Computed values

With r2SCAN, we obtain for the (100) surface plane of Ca5Ga6O14 in Cmc2_1 (top layer 2 O, then CaGa and, on the other side, top layer CaGa2O4, then 2 O) an avg. surface energy γs of 1.31 J/m^2, an occupied surface-state level above the bulk VBM of 1.21 eV, an energy of the lowest unoccupied surface state below the CBM of 0.21 eV and a mean tensile surface stress averaged over in-plane directions of -0.9 N/m.

Calculations on the (0001) surface plane of YPt2In in P6_3/mmc (top layer a half layer of In, then Pt) with r2SCAN yield a surface energy of 1.44 J/m^2.